Simulation summary

MACE-MPA-0 (machine-learned potential) gives a neutral O vacancy (site 2 of 5) in MgZn4O5 (space group Cm) (30-atom cell, from the pure elements) a ΔE_f of 5.3 eV. r2SCAN+rVV10 predicts that a neutral hydrogen interstitial defect (H_{i}) in ordered Hf0.5Ti0.5O2 (space group C2/m, no. 12) (36-atom supercell, elemental reference states) (remark: doubtful: it includes the strain energy of another functional's geometry) has a ΔE_f of 0.8 eV. DFT-LDA gives a neutral Ga-on-Se antisite in Ga2TeSe (space group P-6m2) (32-atom cell, from the pure elements) (remark: doubtful: it includes the strain energy of another functional's geometry) a ΔE_f of 2.4 eV. PET-OMAD-S (machine-learned potential) predicts that a neutral barium-site vacancy (VBa) in Ba2LaCu2TaO8 (space group P4/mmm, no. 123) (28-atom supercell, elemental reference states) has a ΔE_f of 7.5 eV. AM05 predicts that a neutral carbon interstitial defect (C_{i}) in RuCuAl4 (space group P4/mmm, no. 123) (24-atom supercell, elemental reference states) (remark: doubtful: it includes the strain energy of another functional's geometry) has a ΔE_f of 1.0 eV. r2SCAN+D3(BJ) gives a neutral H interstitial in L-SbOF (space group Pnma) (24-atom cell, from the pure elements) a ΔE_f of 1.6 eV. GGA-PBEsol predicts that the neutral phosphorus self-interstitial (P_{i}) in ordered Ga0.5Al0.5P (space group P-4m2, no. 115) (32-atom supercell, elemental reference states) has a ΔE_f of 3.1 eV. r2SCAN+rVV10 predicts that a neutral molybdenum-site vacancy (VMo) (site 1 of 3) in ordered W0.25Mo0.75Se0.5Te1.5 (space group P3m1, no. 156) (36-atom supercell, elemental reference states) has a ΔE_f of 4.0 eV. SevenNet-l3i5 (machine-learned potential) predicts that a neutral aluminum-site vacancy (VAl) (next to 6 Al and 8 Ru) in Ru2Al3 (space group I4/mmm, no. 139) (45-site supercell, μ_Ru at the Ru-rich limit) has a ΔE_f of 2.4 eV. GGA-PBEsol predicts that a neutral boron interstitial defect (B_{i}) in ordered Ta0.5Nb0.5N (space group P-6m2, no. 187) (36-atom supercell, elemental reference states) has a ΔE_f of 5.0 eV. PET-MAD-S 1.6 (machine-learned potential) predicts that neutral antisite tin on the platinum sublattice (SnPt) in SnPt2Te6 (space group P-3m1, no. 164) (36-atom supercell, elemental reference states) has a ΔE_f of 1.1 eV. PET-OMat-S (machine-learned potential) predicts that neutral antisite molybdenum on the silicon sublattice (MoSi) (next to 3 Mo, 5 Si and 2 W) in W2MoSi6 (space group Fmmm, no. 69) (27-atom supercell, elemental reference states) has a ΔE_f of 2.6 eV. GGA-PBE predicts that a neutral selenium-site vacancy (VSe) (6-fold site) in a sheet of GeSb2Se2Te2 (28-atom supercell, elemental reference states) has a ΔE_f of 1.6 eV. AM05 gives a neutral hydrogen interstitial defect (H_{i}) in HfAl (space group P4/mmm, no. 123) (32-site supercell, μ_Al at the Al-rich limit) (remark: doubtful: it includes the strain energy of another functional's geometry) a ΔE_f of -0.1 eV. GGA-PBE gives a neutral platinum-site vacancy (VPt) in PtPd2 (space group I4/mmm, no. 139) (27-site supercell, μ_Pt at the Pt-rich limit) a ΔE_f of 1.2 eV. r2SCAN meta-GGA predicts that a neutral Zr-on-Ge antisite in HfZrGeTiO8 (space group I-4) (60-atom cell, from the pure elements) has a ΔE_f of -4.7 eV. GGA-PBE predicts that a neutral boron interstitial defect (B_{i}) in Au (27-atom supercell, elemental reference states) (remark: doubtful) has a ΔE_f of 1.5 eV. SevenNet-l3i5 (machine-learned potential) predicts that a neutral titanium-site vacancy (VTi) (site 3 of 3) in Ti3AlO6 (space group R3, no. 146) (40-atom supercell, elemental reference states) has a ΔE_f of 1.8 eV. GGA-PBEsol gives a neutral copper interstitial defect (Cu_{i}) in ordered YSc0.5In0.5N2 (space group C2/m, no. 12) (32-atom supercell, elemental reference states) a ΔE_f of 3.7 eV. GGA-PBEsol predicts that a neutral Y-on-In antisite in Y3InP4 (space group Pm-3m) (32-atom cell, from the pure elements) has a ΔE_f of -3.6 eV. optB88-vdW predicts that neutral antisite niobium on the selenium sublattice (NbSe) in Nb5Se4 (space group I4/m, no. 87) (27-site supercell, μ_Nb at the Nb-rich limit) (remark: doubtful: it includes the strain energy of another functional's geometry) has a ΔE_f of 1.6 eV. GGA-PBE predicts that a neutral tellurium-site vacancy (VTe) (site 4 of 4) in a sheet of ordered BiSbSe0.5S0.5Te2 (20-atom supercell, elemental reference states) has a ΔE_f of 1.2 eV. PET-OMat-S (machine-learned potential) gives a neutral iridium-site vacancy (VIr) in IrCoCu2Al4 (space group Cmm2, no. 35) (32-atom supercell, elemental reference states) a ΔE_f of 3.1 eV. PBE+D3(BJ) gives neutral antisite mercury on the cadmium sublattice (HgCd) (site 1 of 2) in ordered Cd0.5Hg0.25Zn0.25Te (space group I-4, no. 82) (40-atom supercell, elemental reference states) a ΔE_f of 0.6 eV. GGA-PBE predicts that neutral antisite niobium on the titanium sublattice (NbTi) in ZrTiNbN3 (space group I4mm, no. 107) (-1% biaxial (001) strain, 30-atom supercell, elemental reference states) has a ΔE_f of 1.3 eV. GGA-PBEsol predicts that a neutral nitrogen interstitial defect (N_{i}) in Ba5Si3 (space group P4/ncc, no. 130) (32-site supercell, μ_Si at the Si-rich limit) has a ΔE_f of -1.2 eV. PBE+D3(BJ) gives a neutral lead-site vacancy (VPb) in Na2CdPb (space group F-43m, no. 216) (32-atom supercell, elemental reference states) (remark: doubtful: it includes the strain energy of another functional's geometry) a ΔE_f of 1.2 eV. PET-OMat-S (machine-learned potential) predicts that a neutral zirconium-site vacancy (VZr) in ordered Zr0.4Ti0.6N (space group R-3m, no. 166) (40-atom supercell, elemental reference states) has a ΔE_f of 2.8 eV. PET-OMat-S (machine-learned potential) gives a neutral carbon-site vacancy (VC) in Mo2GaC MAX phase (32-atom supercell, elemental reference states) a ΔE_f of 0.3 eV. EDIP (force field) predicts that a neutral silicon vacancy (VSi) (site 2 of 3) in open-framework Si (Si24) (space group Cmcm, no. 63) (36-atom supercell, elemental reference states) has a ΔE_f of 3.2 eV. MACE-MPA-0 (machine-learned potential) predicts that a neutral iridium-site vacancy (VIr) in SrIrO3 (space group Cmcm, no. 63) (30-atom supercell, elemental reference states) has a ΔE_f of 1.5 eV. GGA-PBEsol predicts that a neutral titanium-site vacancy (VTi) in TiCrC2 (space group R-3m, no. 166) (28-atom supercell, elemental reference states) has a ΔE_f of 5.7 eV.